First-principles data

Crystal & Symmetry & Functional & Remark & Result \\
\hline
Ti2V2CN3 & Cmmm & r2SCAN+rVV10 & - & formation energy -1.5 eV/atom \\
ZrHf2Se4Te2 & P3m1 & HISS & doubtful & calculated band gap 0.3 eV \\